| formula | space group | case | theory | remark | result |
|---|---|---|---|---|---|
| TiSi2O6 glass | - | reaction Ti-O + NH3 → Ti-NH2 + H-O of one molecule with one Ti-O bond, one representative site: d(Ti–O) = 1.79 Å, ∠Ti–O–Si = 129°, attacked Ti neighbors 4 O, leaving O neighbors 1 Si + 1 Ti | transition-state theory on r²SCAN+rVV10 | not checked against measurements; a learned potential made the glass; other bonds change too; may be several orders of magnitude too high; the search is unsure in glasses with a metal; the attacked bond doesn't fully break; no tunnelling or back reaction | log10(r/s⁻¹) for the per-bond rate r at 25 °C and an equilibrium gas pressure of 1 bar -21.7 |
| single Mo adatom at a type-A step edge (square microfacet) of Re(0001) | - | - | transition-state theory on RPBE with r²SCAN+rVV10's prefactor | the same calculation in r2SCAN+rVV10 missed its lab check on barriers | edge-diffusion jump rate per path along the base of the step at 25 °C 0.71 s⁻¹; edge-diffusion jump rate per path along the base of the step at 100 °C 250 s⁻¹; edge-diffusion jump rate per path along the base of the step at 250 °C 190000 s⁻¹; edge-diffusion jump rate per path along the base of the step at 400 °C 7.7e+06 s⁻¹ |
| gas-phase formation of Zr(CH3)3Cl and Al(CH3)2Cl from Zr(CH3)2Cl2 and Al(CH3)3 via ligand exchange | - | - | PBE0-D3(BJ)//ωB97X-D3(BJ) | not checked against measurements | molar reaction enthalpy ΔrH at T = 298 K 36.0 kJ/mol |
| a-In-Ga-O (cation ratio In:Ga = 2:1) | - | In atom (bonded to 7 O at 2.08 to 2.38 Å), defect-free quenched configuration #8 | r²SCAN with semicore states | such values missed their lab check, which had only other elements; a learned potential made the glass | indium-115 quadrupolar coupling C_Q -254 MHz |
| bare alpha-Al2O3 (0001) | - | Co atom (in C11H10Co2O5; bonded to 4 C and Co, and to O of the surface) of the adsorbed product of the step CCTBA → CO* + C11H10Co2O5* (CCTBA dissociates at its Co-C bond), at a coverage of 0.73/nm² | r²SCAN ΔSCF on r²SCAN+rVV10 geometries | not checked against measurements; the product may have lower forms; less sure for a transition metal in a compound | core-level Co 2p3/2 binding-energy shift (relative to Co bonded to 5 C and Co in gaseous CCTBA) -1.34 eV; initial-state part of the Co 2p3/2 shift (relative to Co bonded to 5 C and Co in gaseous CCTBA) -0.53 eV; final-state (screening) part of the Co 2p3/2 shift (relative to Co bonded to 5 C and Co in gaseous CCTBA) -0.81 eV |
| freestanding (110)-oriented rutile GeO2 (P42/mnm) film 4 cation layers thick | - | 2×1 periodicity, each surface with 1 × (3 O swapped for 2 N) per 36 Å² cell | one-shot HSE06 on r²SCAN+rVV10 orbitals and geometries | this method missed its lab check; the k-mesh can miss a band edge | ionization energy from the bulk VBM averaged over both surfaces 9.07 eV |
| AlN (hexagonal, P63mc) with 2.78% Sn occupancy on the Al site (1.3×10²¹ cm⁻³) | - | neutral dopants in a periodic supercell, undoped r2SCAN lattice parameters, without SOC | LAK on r²SCAN geometries | not checked against measurements | VBM shift upon doping, with host-core alignment -0.004 eV; retained spectral weight at the valence band maximum (VBM) 91 %; Sn character at the top of the valence band 1.5 %; minority-minus-majority spin splitting of the valence band maximum (VBM) 0.039 eV |
| a free-standing (100) film of 6 cation layers cut from polar orthorhombic (Pca21) HfO2 | - | polar axis c, 1×2 cell, bare, doped with 2 Nd for Hf and 1 O vacancy per 51 Å² cell, dopants in the second cation layer | one-shot HSE06 on r²SCAN+rVV10 orbitals and geometries | not checked against measurements; the doped film is only metastable | solution energy of Nd taking up hexagonal Nd2O3 and giving off monoclinic HfO2 0.580 eV per Nd |
| HF/HCl attack on the Si–O bond of Si(NH2)3–OSiH3 (SiON cluster model) in water | - | 3 additional explicit water molecules, 1 M preassociated etchant, associative pathway | ωB97M-V/C-PCM//B3LYP-D4 | this method missed its lab check; in ωB97M-V/SMD it lies below a neighboring minimum, so is no barrier from that side | ΔG(separated reactants → H-transfer TS3) at 25 °C -87.2 kJ/mol; Gibbs energy change from the separated reactants to the fifth transition state (Si–O bond rupture) at 25 °C -74.7 kJ/mol |
| Cu | Fm-3m | ordered alloy with Zn on 1 of 16 Cu sites, neutral Cu15Zn cell of symmetry Im-3m | DFT-r2SCAN | - | mean a-axis lattice parameter in terms of the host cell 3.586 Å |
| CH3CH(CH3)OH(ads) → CH3CH(CH2)OH(ads) + H(ads) on Ru(0001) at a CH2CHCH2 precoverage of 2.9 nm⁻² | - | 1.02 nm² of surface per periodic cell | rev-vdW-DF2 | this method missed its lab check on clean surfaces' barriers | Ea from the adsorbed reactant 0.82 eV |
| a-In-Zn-O (cation ratio In:Zn = 1:1) | - | O atom (neighbours Zn at 2.10 Å (which has 4 O), In at 2.19 Å (5 O), Zn at 2.21 Å (5 O), In at 2.30 Å (6 O); 2.35 Å from the defect) at an O vacancy (charge +2; the missing O was bonded to 2 In and 2 Zn; nearest metals Zn at 2.1 Å, In at 2.3 Å, Zn at 2.5 Å, In at 3.0 Å and In at 3.6 Å) | r²SCAN with half a core hole | such values missed their lab check; a learned potential made the glass; includes a lasting rearrangement of the glass | O K-edge onset energy relative to that of the same atom in the defect-free cell -0.16 eV; shift in the center of gravity of the O K-edge absorption relative to the same atom without the defect -0.58 eV |
| adsorbed SiHI2 on the Si-terminated (111) surface of C54-phase TiSi2 at a C6H6 precoverage of 1.7 nm⁻² | - | 1.82 nm² of surface per periodic cell | r²SCAN+rVV10//rev-vdW-DF2 | the same calculation in rev-vdW-DF2 missed its lab check on clean surfaces; the clean surface's cell may differ in width | weakening of adsorption relative to the clean surface (positive if weaker) -0.27 eV |
| diamond-cubic Ge | Fd-3m | B on Ge's site next to interstitial Li, at the measured lattice, charge 0, atom: B with 4 Ge at 2.15 to 2.19 Å and 1 Li at 2.29 Å, part of the defect | DFT-r2SCAN | - | B Bader charge q (ground state) -0.42 e |
| tungsten disilicide | I4/mmm | one H atom captured by the Si monovacancy, H coordinated by 1 W and 4 Si | DFT-r2SCAN | - | shortest H-W interatomic distance 1.76 Å; shortest H-Si interatomic distance 2.27 Å; distance from H to the nearest ideal Si lattice site (vacant) 0.88 Å |
| CHCCH* → CHC* + CH* on the (111) face of NiSi, Ni/Si-terminated, with 13.0 O nm⁻² preadsorbed | - | 1.16 nm² of surface per periodic cell | rev-vdW-DF2 | this method missed its lab check on clean surfaces' barriers; the surface itself rearranges; the layer rearranges into a lower form than its reference; the layer has a lower arrangement that the search missed; the barrier may be too high, as the path starts above the reactants' lowest state; counts from the reactant's rearranged layer; the top may be too high, as its layer is in a higher form than the reactant's; may include a further rebuilding of the surface | Ea from the adsorbed reactant 2.35 eV |
| elementary step SiH4(ads) + Br(ads) → SiH3(ads) + HBr(ads) on Si-terminated NbSi2(10-12) at a precoverage of 6.5 Br nm⁻² | - | 1.53 nm² of surface per periodic cell | harmonic transition-state theory on optB88-vdW//rev-vdW-DF2 | the same calculation in rev-vdW-DF2 missed its lab check on clean surfaces' barriers; the surface itself rearranges; the barrier may be too high, as the path starts above the reactants' lowest state; the layer rearranges into a higher form than its reference, and a lower one may exist | log10 k_fwd (s⁻¹ per site, unit coverages) at 200 °C -10.9; log10 k_fwd (s⁻¹ per site, unit coverages) at 300 °C -7.0; log10 k_fwd (s⁻¹ per site, unit coverages) at 400 °C -4.2; log10 kb (s⁻¹ per site, unit coverages) at 300 °C -0.4 |
| bare monoclinic HfO2(001) | - | Cl atom (bonded to 2 Hf of the surface; Cl-surface Hf 2.54 to 2.76 Å) of reacted Si2Cl6 (split into Cl4Si2 (on O) and 2 × Cl (on Hf)), coverage 0.95 per nm² | HSE06 ΔSCF on r²SCAN+rVV10 geometries | not checked against measurements; the surface is metastable, as it has a lower form; other products may be lower | chemical shift ΔEb of the chlorine 2p3/2 binding energy relative to chlorine bonded to silicon in Si2Cl6 vapour -2.87 eV |
| a-In-Ga-O (cation ratio In:Ga = 1:1) | - | O atom (bonded to 1 In and 2 Ga; 2.12 Å from the defect) at an O vacancy holding one H (charge +1; as H on metal; the missing O was bonded to 3 Ga; nearest metals Ga at 1.7 Å, Ga at 2.0 Å, Ga at 2.3 Å, Ga at 3.3 Å and In at 3.5 Å) | DFT-r2SCAN | such values missed their lab check; a learned potential made the glass | ¹⁷O quadrupole coupling constant (C_Q) 5.80 MHz; electric-field-gradient (EFG) asymmetry η 0.27 |
| layered hexagonal (held flat) ZnO with Li on 8.33% of the cation sites and Y on 8.33% of the cation sites | - | stress-free, one quasi-random Zn40Li4Y4O48 cell | DFT (LDA) | not checked against measurements | energy above the wurtzite phase 72.9 meV per formula unit |
| unsupported 6-cation-layer Hf0.5Zr0.5O2 (101) slab cleaved from the tetragonal P42/nmc phase | - | indexed on a 3.6 × 3.6 × 5.2 Å cell, Hf and Zr in alternate planes, with 2 H2O taken up on each face, doped with 1 Ge for Hf per 45 Å² cell, dopants in the outermost cation layer at the face with the higher vacuum level before doping | r²SCAN on r²SCAN+rVV10 geometries | the same calculation in r2SCAN+rVV10 missed its lab check | E_seg(Ge) vs. slab center, negative means segregation is favored -0.286 eV per Ge |
| gas-phase conversion of VOCl3 to VOCl2I via protonolysis by HI with release of HCl | - | - | ωB97M-V//ωB97X-D3(BJ) | this method missed its lab check on transition metals' reaction enthalpies | molar reaction enthalpy ΔrH at T = 298 K 4.7 kJ/mol; ΔG of reaction at 100 °C and 1 bar 1.9 kJ/mol; ΔG of reaction at 200 °C and 1 bar 1.3 kJ/mol; ΔG of reaction at 300 °C and 1 bar 0.8 kJ/mol; ΔG of reaction at 400 °C and 1 bar 0.2 kJ/mol |
| amorphous SiO2 with 4.1 OH per nm² | - | C atom (in a molecule with no bond to the surface; bonded to 3 H and C; one of 3 alike) of intact adsorbed tBuOH, coverage 0.69 per nm² | r²SCAN+rVV10 | one small patch, and a learned potential made the glass; the surface is metastable, as it has a lower form | r(C-H) 1.09 Å; d_C-C 1.52 Å; perpendicular height above the outermost heavy atom of the adsorbate-free substrate 1.5 Å |
| the aqueous equilibrium [Mg(NO3)(H2O)5]⁺ ⇌ [Mg(NO3)(OH)(H2O)4] + H⁺ | - | ligand, in any protonation state: nitrate | ωB97M-V/SMD//B3LYP-D4 with no outer waters and a literature proton hydration energy | this method missed its lab check; the method's mean absolute error on like measurements is 4.1 log units | ionisation constant pKa at 25 °C 11.0; standard reaction free energy ΔG° at 25 °C 62.5 kJ/mol |